First-principles data

At the GGA-PBE level, sodium tetraselenophosphate(1 0 0) (space group P$\bar{4}$2$_1$c) (18.4-Å-thick slab) shows an ionisation energy of 5.36 eV. According to r2SCAN+D3(BJ), KYS$_2$(11$\bar{2}$0) (space group R$\bar{3}$m) (8.1-Å-thick slab) has an ionisation energy of 4.90 eV. At the revPBE level, monoclinic gallium sesquioxide(1 0 0) (6.0-Å-thick slab) shows an ionisation energy of 6.88 eV. At the GGA-PBEsol level, GaBP$_2$(11$\bar{2}$0) (space group P3m1) (3.5-Å-thick slab) shows an ionisation energy of 5.59 eV.